formula & symmetry & system & functional & remark & substitution energy [eV] \\
\hline
TiPt$_{4}$Ni$_{3}$Si$_{8}$ & Pm & substitutional cobalt on the platinum site (Co$_\text{Pt}$) (site 2 of 4), 1 in every 8 substituted & hybrid DFT (HSE06) & doubtful: it includes the strain energy of another functional's geometry & 1.2 \\
HfNb2TiO8 & Pm & Se substituting for O (site 4 of 8), 1 in 16 & SOGGA11 & doubtful: it includes the strain energy of another functional's geometry & 3.6 \\
Hf$_{4}$GaGeC$_{2}$ & P$\bar{6}$m2 & substitutional fluorine on the carbon site (F$_\text{C}$), 1 in every 8 substituted & PET-MAD-S 1.6 (machine-learned potential) & - & -0.4 \\
ordered Rb$_{2}$Cd$_{0.5}$Zn$_{0.5}$Sn & C2/m & substitutional silver on the zinc site (Ag$_\text{Zn}$), 1 in every 4 substituted & DFT (r2SCAN) & - & 0.5 \\
SrMg2InGe & I4mm & Ca substituting for Mg, 1 in 10 & DFT-PBEsol & - & 0.2 \\
stannite Cu$_{2}$ZnSiTe$_{4}$ & - & substitutional boron on the silicon site (B$_\text{Si}$), 1 in every 4 substituted & DFT-PBEsol & - & 1.0 \\
Ba$_{3}$GaO$_{5}$ & I4/mcm & substitutional nitrogen on the oxygen site (N$_\text{O}$) (14-fold site), 1 in every 20 substituted & DFT (r2SCAN) & - & 5.2 \\
Mg$_{3}$SnSe$_{4}$ & I$\bar{4}$2m & substitutional lead on the tin site (Pb$_\text{Sn}$), 1 in every 5 substituted & DFT-PBEsol & - & -0.4 \\
Nb$_{5}$Se$_{4}$ & I4/m & substitutional bismuth on the niobium site (Bi$_\text{Nb}$) (7-fold site), 1 in every 15 substituted & DFT (r2SCAN) & - & 3.8 \\
Sr$_{2}$MgPd$_{3}$Ge$_{4}$ & C222 & substitutional barium on the strontium site (Ba$_\text{Sr}$), 1 in every 6 substituted & r2SCAN+SOC & doubtful: it includes the strain energy of another functional's geometry & 0.2 \\
TiGeN$_{2}$O & Cc & substitutional silicon on the germanium site (Si$_\text{Ge}$), 1 in every 6 substituted & DFT (r2SCAN) & - & -2.8 \\
Mg$_{3}$Ru$_{2}$Ga$_{3}$ & P$\bar{6}$2m & substitutional nickel on the ruthenium site (Ni$_\text{Ru}$), 1 in every 6 substituted & SevenNet-0 (machine-learned potential) & - & 0.2 \\